Q: What does PBE0-D3(BJ)//ωB97X-D3(BJ) give for the gas-phase ion-pair formation e⁻ + GeMe3(NiPr2) → GeMe2(NiPr2)⁺ + CH3⁻ + e⁻ (remark: not checked against measurements)?
A: The 0 K thermochemical threshold energy is 8.71 eV.